ZrSnSe4, sheet, +1% biaxial strain in its plane by DFT (r2SCAN) => ionization potential (IP) 6.26 eV
YTeCl, sheet by DFT (r2SCAN) (remark: doubtful) => ionization potential (IP) 6.40 eV
Ge2SeTe, sheet, +0.75% biaxial strain in its plane by vdW-DF-cx (remark: doubtful) => ionization potential (IP) 4.53 eV
WMoS3Se, sheet by HISS (remark: doubtful) => ionization potential (IP) 6.48 eV